First-principles data

RPBE at r²SCAN's lattice predicts that C on N's site next to P on Si's site in beta-Si3N4 in P63/m (charge +1, Cs symmetry) has a mean distance from P to 3 N neighbours (for the defect's P) of 1.670 Å and a bond length C-P (at the defect) of 1.738 Å.